Calculated properties

* H-covered Ge(100)-p(2×1) with all dimers doubly occupied (one H per dimer Ge), Al atom (in C4H10AlO; bonded to O and C, and to Ge of the surface) of the adsorbed product of the step Ge-H* + AlMe2(OiPr) → Ge-AlMe(OiPr)* + CH4, coverage = 0.78/nm2: PBEsol ΔSCF on r2SCAN+rVV10 geometries (remark: its lab check passed, but had no case like this; its calibration, in a metal, may not carry over; the product may have lower forms) Al 2p3/2 binding energy (referenced to the vacuum level of the adsorbate-free surface, calibrated to one measured line) 78.04 eV
* clean Al(111) surface, surface Al atom (bonded to 8 Al, and to O of the adsorbate; 0.2 Å above the adsorbate-free surface's top heavy atom; one of 2 alike) beside intact adsorbed RuO4, coverage = 0.91/nm2: r2SCAN ΔSCF on r2SCAN+rVV10 geometries (remark: its lab check passed, but had no case like this; at best metastable, as a reacted form is lower) Al 2p3/2 core-level binding energy relative to EF (calibrated against one experimental peak) 72.68 eV, ΔBE(Al 2p3/2) vs. the substrate peak 0.03 eV, initial-state contribution to the Al 2p3/2 core-level shift relative to the substrate peak -0.19 eV, final-state contribution to the Al 2p3/2 core-level shift relative to the substrate peak 0.22 eV
* bare InP(110), Al atom (in C2H6Al; bonded to 2 C, and to 2 P of the surface) of the adsorbed product of the step AlMe3 → AlMe2* + Me*, coverage 0.68 per nm²: HSE06 ΔSCF on r2SCAN+rVV10 geometries (remark: its lab check passed, but had no case like this; its calibration, in a metal, may not carry over; the product may have lower forms) Al 2p3/2 binding energy (referenced to the vacuum level of the adsorbate-free surface, calibrated to one measured line) 77.93 eV
* fluorinated wurtzite ZnO(10-10) with 11.9 F per nm², Al atom (in C2H6Al; bonded to 2 C, and to F and O of the surface) of reacted AlMe2Cl (split into C2H6Al (on F, O and Zn) and Cl (on Zn)), coverage = 0.75/nm2: PBEsol ΔSCF on r2SCAN+rVV10 geometries (remark: its lab check passed, but had no case like this; the surface is metastable, as it has a lower form; its calibration, in a metal, may not carry over; other products may be lower) Al 2p3/2 binding energy (referenced to the vacuum level of the adsorbate-free surface, calibrated to one measured line) 79.80 eV
* AlN(0001) with 3/4 ML of F (1 ML = one per top-layer Al atom), surface Al atom (bonded to 3 N, and to Br of the adsorbate; 1.7 Å below the adsorbate-free surface's top heavy atom) beside reacted HBr (split into Br (on Al) and H (on F)), coverage = 1.00/nm2: r2SCAN ΔSCF on r2SCAN+rVV10 geometries (remark: its lab check passed, but had no case like this; the slab has an unscreened polarization field; the slab's own field lowers the top's lines by roughly 0.55 eV against the substrate's; its calibration, in a metal, may not carry over; other products may be lower) Al 2p3/2 binding energy (referenced to the vacuum level of the adsorbate-free surface, calibrated to one measured line) 80.31 eV
* bare alpha-Al2O3 (0001), surface Al atom (bonded to 4 O; 1.9 Å below the adsorbate-free surface's top heavy atom) beside the adsorbed product of the step SiCl3* → SiCl2* + Cl* (earlier: Si2Cl6 dissociates at its bond to SiCl3; SiCl3 = trichlorosilyl), coverage = 0.73/nm2: r2SCAN ΔSCF on r2SCAN+rVV10 geometries (remark: its lab check passed, but had no case like this; its calibration, in a metal, may not carry over; the product may have lower forms) Al 2p3/2 binding energy (referenced to the vacuum level of the adsorbate-free surface, calibrated to one measured line) 79.83 eV
* α-cristobalite SiO2(101) (Si-H density 4.9 nm⁻²), Al atom (bonded to 3 Cl, and to O of the surface) of intact adsorbed AlCl3, coverage = 0.61/nm2: r2SCAN ΔSCF on r2SCAN+rVV10 geometries (remark: its lab check passed, but had no case like this; its calibration, in a metal, may not carry over) Al 2p3/2 binding energy (referenced to the vacuum level of the adsorbate-free surface, calibrated to one measured line) 80.68 eV